DFT results

Formula & Symmetry & Functional & Result \\
\hline
orthorhombic SrLaCu$_{3}$ & Cmcm & DFT (r2SCAN) & V$_{zz}$(Sr) 0.32 ×10²¹ V/m²; quadrupole asymmetry parameter for strontium 1; absolute value of eQV_zz/h at the strontium nucleus 2.37 MHz; highest pure quadrupole resonance frequency of strontium 0.361 MHz; V$_{zz}$(La) -2.41 ×10²¹ V/m²; quadrupole asymmetry parameter for lanthanum 0.12 \\
triclinic Ca$_{3}$Mn$_{2}$W$_{2}$O$_{12}$ & P1 & r²SCAN+U & formation energy per atom -2.61 eV per atom \\
tetragonal Ba$_{2}$AgAu$_{3}$Ge$_{4}$ & P$\bar{4}$m2 & DFT (r2SCAN) & σ$_{abs}$/V for a small spherical nanoparticle in water at λ = 400–700 nm 22 μm²/μm³; σ$_{abs}$/V for a small spherical nanoparticle in water at λ = 700–1350 nm 6.8 μm²/μm³ \\
orthorhombic LaCuAsP & Imm2 & DFT (r2SCAN) & worst-axis resistivity scaling figure of merit ρ$_{0}$ × λ 43.2 ×10⁻¹⁶ Ω m² \\
CsCdInCl6 & P312 & r²SCAN+rVV10 & atomic volume 33.0 Å³/atom \\
monoclinic Ca$_{2}$LaPt$_{2}$ & P2$_{1}$/m & DFT (r2SCAN) & Ca 3d partial density of states at the Fermi level per eV per Ca atom 0.25; La 5d partial density of states at the Fermi level per eV per La atom 0.74; La 4f partial density of states at the Fermi level per eV per La atom 0.054; Pt 5d partial density of states at the Fermi level per eV per Pt atom 0.093 \\
monoclinic CuGeTe$_{4}$ & C2/m & r²SCAN+rVV10 & number of electrons in occupied 3d states per Cu atom 9.7; centroid of the occupied Cu 3d PDOS (E$_{F}$ = 0) -3.23 eV; number of electrons in occupied 4s states per Ge atom 1.6; centroid of the occupied Ge 4s PDOS (E$_{F}$ = 0) -8.30 eV; number of electrons in occupied 4p states per Ge atom 2.5; number of electrons in occupied 5s states per Te atom 1.9 \\
RbEuS2 & R-3m & r²SCAN+rVV10 & σ$_{abs}$/V for a small spherical nanoparticle in water at λ = 400–700 nm 5.5 μm²/μm³; σ$_{abs}$/V for a small spherical nanoparticle in water at λ = 700–1350 nm 5.7 μm²/μm³ \\